Computed values

r2SCAN shifted to the HSE06 gap with spin–orbit coupling run on CsLi2AcBi2 in P-3m1 finished: refractive index at long wavelengths = 3.25, electronic permittivity = 10.5, refractive index at 589 nm = 3.18, birefringence at long wavelengths = 0.101, birefringence at 589 nm = 0.070, onset of direct absorption at 1 per μm = 0.91 eV
r2SCAN+rVV10 shifted to the HSE06 gap run on C14H15NO5 in P1 finished: refractive index at long wavelengths = 1.80, electronic permittivity = 3.23, refractive index at 589 nm = 1.87, birefringence at long wavelengths = 0.471, birefringence at 589 nm = 0.589, Abbe number = 13
r2SCAN+rVV10 shifted to the HSE06 gap run on Tl3La2UTe6 in C2/m finished: refractive index at long wavelengths = 2.95, electronic permittivity = 8.69, refractive index at 589 nm = 3.01, birefringence at long wavelengths = 0.107, birefringence at 589 nm = 0.289, onset of direct absorption at 1 per μm = 1.38 eV
r2SCAN+rVV10 shifted to the HSE06 gap run on C16H11Cl2NO4 in P-1 finished: refractive index at long wavelengths = 1.83, electronic permittivity = 3.35, refractive index at 589 nm = 1.90, birefringence at long wavelengths = 0.300, birefringence at 589 nm = 0.363, Abbe number = 15
r2SCAN shifted to the HSE06 gap run on Tl2AgF8 in C2/m finished: refractive index at long wavelengths = 1.75, electronic permittivity = 3.05, refractive index at 589 nm = 1.83, birefringence at long wavelengths = 0.133, birefringence at 589 nm = 0.164, Abbe number = 8.1
r2SCAN shifted to the HSE06 gap run on TlMnAs3S6 in P31c finished: refractive index at long wavelengths = 2.55, electronic permittivity = 6.51, refractive index at 589 nm = 2.77, birefringence at long wavelengths = 0.248, birefringence at 589 nm = 0.368, onset of direct absorption at 1 per μm = 2.55 eV
r2SCAN+rVV10 shifted to the HSE06 gap run on FrCeSe2 in R-3m finished: refractive index at long wavelengths = 2.09, electronic permittivity = 4.38, refractive index at 589 nm = 2.16, birefringence at long wavelengths = 0.059, birefringence at 589 nm = 0.069, Abbe number = 22
r2SCAN+U shifted to the HSE06 gap run on PbFeO4 in P2/c finished: refractive index at long wavelengths = 2.95, electronic permittivity = 8.70, refractive index at 589 nm = 3.45, birefringence at long wavelengths = 0.416, birefringence at 589 nm = 1.530, onset of direct absorption at 1 per μm = 1.50 eV
r2SCAN+rVV10 shifted to the HSE06 gap run on C17H16N2O4 in P-1 finished: refractive index at long wavelengths = 1.74, electronic permittivity = 3.02, refractive index at 589 nm = 1.78, birefringence at long wavelengths = 0.349, birefringence at 589 nm = 0.395, Abbe number = 24
r2SCAN+U shifted to the HSE06 gap run on CaCmV2O6 in Pc finished: refractive index at long wavelengths = 2.62, electronic permittivity = 6.84, refractive index at 589 nm = 2.56, birefringence at long wavelengths = 0.263, birefringence at 589 nm = 0.241, onset of direct absorption at 1 per μm = 1.86 eV
r2SCAN shifted to the HSE06 gap run on lead zirconate in P4mm finished: refractive index at long wavelengths = 2.30, electronic permittivity = 5.27, refractive index at 589 nm = 2.38, birefringence at long wavelengths = 0.022, birefringence at 589 nm = 0.023, Abbe number = 23; vs lab value: PbZrO3 (Pbam): refractive index = 2.16 (at 589 nm, least principal value), electronic permittivity = 4.8
r2SCAN shifted to the HSE06 gap with spin–orbit coupling run on LiAuF2 in R-3m finished: refractive index at long wavelengths = 2.33, electronic permittivity = 5.41, refractive index at 589 nm = 2.56, birefringence at long wavelengths = 0.604, birefringence at 589 nm = 0.870, onset of direct absorption at 1 per μm = 3.25 eV
r2SCAN+U shifted to the HSE06 gap run on FeCm3O6 in Cmc21 finished: refractive index at long wavelengths = 2.13, electronic permittivity = 4.53, refractive index at 589 nm = 2.19, birefringence at long wavelengths = 0.061, birefringence at 589 nm = 0.078, Abbe number = 23
r2SCAN shifted to the HSE06 gap run on LiGdNiSn in F-43m finished: refractive index at long wavelengths = 4.56, electronic permittivity = 20.7, refractive index at 589 nm = 3.69, onset of direct absorption at 1 per μm = 1.16 eV, calculated onset above band gap = 0.59 eV, onset of direct absorption at 10 per μm = 1.21 eV
r2SCAN shifted to the HSE06 gap with spin–orbit coupling run on MgUB2O7 in Pbcm finished: refractive index at long wavelengths = 1.72, electronic permittivity = 2.97, refractive index at 589 nm = 1.75, birefringence at long wavelengths = 0.045, birefringence at 589 nm = 0.037, Abbe number = 34
r2SCAN+U shifted to the HSE06 gap run on CoSn3(PO4)4 in Pm finished: refractive index at long wavelengths = 1.80, electronic permittivity = 3.25, refractive index at 589 nm = 1.85, birefringence at long wavelengths = 0.020, birefringence at 589 nm = 0.040, onset of direct absorption at 1 per μm = 2.90 eV